| crystal | space group | system | method | result |
|---|---|---|---|---|
| MoTeSe | C2/m | - | rev-vdW-DF2 | mass per unit volume 7.11 g/cm³; energy relative to the most stable decomposition products 20 meV per atom; D(EF) 0.35 per eV per atom |
| Nb49Ge23 | Pm | neutral niobium vacancy defect (v_Nb) | r2SCAN | vacancy-induced change in total magnetic moment 0.00 Bohr magnetons |
| Sc2OSe2 | C2/m | - | HSE06 | calculated lowest direct bandgap 2.48 eV; calculated SOC-corrected band gap 1.89 eV |
| Bi2Sr2O5 | Pnma | - | r2SCAN | bulk modulus 50 GPa |
| Sn7Ir2Ru(112) surface | I4/mmm | - | r2SCAN | workfunction 4.3 eV |
| Si4O7Te(10-1) surface | Cm | - | r2SCAN+rVV10 | semilocal ionization energy 6.29 eV; CBM depth below vacuum (semi-local functional) 2.40 eV |
| Sc3KS5 | Pnma | - | the study of doping limits (r2SCAN+rVV10, against HSE06's band edges) | E_pin(p-type) − E_VBM 0.14 eV; EC − EF at the n-type doping limit -0.25 eV |
| Th3CdGdCa4Br23 | Pm | - | r2SCAN+rVV10 | calculated energy gap 1.9 eV |